## TaSi4C5 in P3m1, phosphorus incorporated on the carbon sublattice (site 3 of 5), 1 out of 20
GGA-PBEsol results
substitution energy: -0.18 eV

## Sr2RuSnO6 in I4/m, gallium incorporated on the ruthenium sublattice, 1 out of 4
GGA-PBEsol results
substitution energy: -3.08 eV

## cotunnite-type CaH2, antimony incorporated on the calcium sublattice, 1 out of 8
GGA-PBEsol results
substitution energy: 4.52 eV

## Pt3CuAl4 in R3, gold incorporated on the copper sublattice, 1 out of 4
r2SCAN+rVV10 results
remark: doubtful: it includes the strain energy of another functional's geometry
substitution energy: -0.09 eV

## C15 ZrZn2 in Fd-3m, Mo substituting for Zr, 1 in 8
PET-OMat-S (machine-learned potential) results
substitution energy: 0.98 eV

## Zr2CN in P4/mmm, hafnium incorporated on the zirconium sublattice (next to 2 C and 4 N), 1 out of 16
GGA-PBEsol results
substitution energy: -0.07 eV

## TaSiC2 in P3m1, phosphorus incorporated on the carbon sublattice (next to 3 Si and 1 Ta), 1 out of 18
GGA-PBE results
substitution energy: -0.58 eV

## CsI in Fm-3m, Se substituting for I, 1 in 16
SevenNet-l3i5 (machine-learned potential) results
substitution energy: 2.20 eV